DFT results

Formula & Space group & Case & Functional & Remark & Result \\
\hline
Y3GaAl3P7 & R3m & lattice parameters set to In3GaAl3P7 values & DFT (PBEsol) & doubtful & hole effective mass (harmonic mean over directions) 2.152 m_e \\
BaCo2Si & P6_3/mmc & biaxial ε_∥ = -3.6%, (0001) plane & DFT (PBEsol) & - & net magnetization 0.19 μ_B/atom \\